Compound	Symmetry	Theory	net magnetic moment μ [μ_B/atom]
tetragonal Fe₃Pd	P4/mmm, #123	DFT (r2SCAN)	2.2